We ran binary-encounter-Bethe (BEB) theory on G0W0 levels//ωB97X-D3(BJ) on gaseous Ni(OH) (name: hydroxonickel) (remark: not checked against measurements) and found that its total ionisation cross section σ_ion for 70 eV electrons is 6.53 Å², its total ionisation cross section σ_ion for 100 eV electrons is 6.80 Å², its total ionisation cross section σ_ion for 200 eV electrons is 6.26 Å², its total ionisation cross section σ_ion for 500 eV electrons is 4.32 Å² and its total ionisation cross section σ_ion for 1000 eV electrons is 2.83 Å².